rev-vdW-DF2 predicts that HCOO adsorbate on Ru(0001) with a preadsorbed chd density of 1.3 nm⁻² (1.59 nm² cell, chd: 1,3-cyclohexadiene) (remark: the search may have missed a lower arrangement of the layer) has a net Bader charge of the adsorbate of -0.64 e, an adsorption-induced work function change of -0.13 eV and a highest unscaled harmonic adsorbate frequency ω_max of 2919 cm⁻¹.

rev-vdW-DF2 gives atomic F adsorbed on Ru/Si-terminated CsCl-type RuSi(110) precovered with 14.4 F per nm² (lateral cell area: 0.97 nm²) (remark: the surface itself rearranges; the layer rearranges into a lower form than its reference; an adsorbed state may be short-lived; the layer has a lower arrangement that the search missed; the search may have missed a lower arrangement of the layer; may include a further rebuilding of the surface; the layer is metastable) a net Bader charge of the adsorbate of -0.82 e, an adsorption-induced work function change of 0.02 eV and a highest unscaled harmonic adsorbate frequency ω_max of 603 cm⁻¹.

rev-vdW-DF2 gives atomic P on Pt(111) a net Bader charge of the adsorbate of 0.45 e, a work function change upon adsorption at one adsorbate per 1.29 nm² of -0.14 eV and a highest unscaled harmonic adsorbate frequency ω_max of 364 cm⁻¹.

rev-vdW-DF2 gives Al(CH3)2Cl adsorbed on Al/Ni-terminated NiAl(110) precovered with 7.5 Cl per nm² (0.94 nm² cell) (remark: the layer rearranges into a higher form than its reference, and a lower one may exist; an adsorbed state may be short-lived) a net Bader charge of the adsorbate of -0.15 e, an adsorption-induced work function change of 0.41 eV and a highest unscaled harmonic adsorbate frequency ω_max of 3097 cm⁻¹.